PBE0-D3(BJ) predicts that gaseous AlCl3(SMe2) has a r$_{min}$(Al–Cl), centre to ligand of 2.107 Å, a longest aluminum-chlorine distance from centre to ligand of 2.119 Å, an Al-S bond length (central atom to ligand) of 2.384 Å, a q(Al) of the central atom, IAO of 0.87 e and a Bader partial charge on the Al centre of 2.41 e.

PBE0-D3(BJ) predicts that gaseous AlCl3(OH2) has a r$_{min}$(Al–Cl), centre to ligand of 2.090 Å, a longest aluminum-chlorine distance from centre to ligand of 2.111 Å, an Al-O bond length (central atom to ligand) of 1.946 Å, a q(Al) of the central atom, IAO of 1.02 e and a Bader partial charge on the Al centre of 2.45 e.

ωB97X-D3(BJ) gives gaseous AlCl3(NH3)⁺ (doublet, cation of: amminetrichloroaluminium) a shortest central atom–ligand distance d(Al–Cl) of 2.040 Å, a maximum Al–Cl distance (central atom to ligand) of 2.168 Å, an Al-N internuclear distance of 1.958 Å, a θ$_{min}$(Cl–Al–Cl) of 76 degrees, a largest Cl–Al–Cl bond angle of 127 degrees and a minimum Cl-Al-N angle of 107 degrees.

ωB97X-D3(BJ) gives gaseous AlCl3(NMe3)⁻ (doublet, in loosely held pieces, anion of: trichloro(trimethylamine)aluminium) a distance between the closest pair of aluminum and chlorine atoms of 2.171 Å and an Al-N internuclear distance of 1.810 Å.

ωB97X-D3(BJ) gives gaseous AlCl2(OSiMe3)⁺ (doublet, cation of: dichloro(trimethylsiloxo)aluminium) a shortest central atom–ligand distance d(Al–Cl) of 2.041 Å, a maximum Al–Cl distance (central atom to ligand) of 2.059 Å, an Al-O internuclear distance of 1.709 Å, a chlorine–aluminum–chlorine angle of 128 degrees, a minimum Cl-Al-O angle of 113 degrees and a max. bond angle Cl-Al-O of 119 degrees.

ωB97X-D3(BJ) gives gaseous AlCl2(dmae) (name: dichloro(2-dimethylaminoethoxo)aluminium) a shortest central atom–ligand distance d(Al–Cl) of 2.110 Å, a maximum Al–Cl distance (central atom to ligand) of 2.120 Å, an Al-O internuclear distance of 1.729 Å, an Al-N internuclear distance of 2.007 Å, a chlorine–aluminum–chlorine angle of 114 degrees and a minimum Cl-Al-N angle of 105 degrees.